Simulation summary

formula; case; method; remark; ruthenium 3d5/2 electron binding energy below the Fermi level after calibration against a single experimental peak [eV]; Ru 3d5/2 core-level shift with respect to the substrate line [eV]
Ru(0001)-p(2×2)-O (θ = 1/4, hcp sites); "surface Ru atom (bonded to 9 Ru, and to C and Al of the adsorbate; 1.1 Å below the adsorbate-free surface's top heavy atom) beside intact adsorbed AlMe3, adsorbed at a surface density of 0.99 × 10¹⁴ per cm²"; PBEsol ΔSCF on r2SCAN+rVV10 geometries; "its lab check passed, but had no case like this; partly dissociated, with a bond stretched by over 18%; at best metastable, as a reacted form is lower"; 279.66; -0.33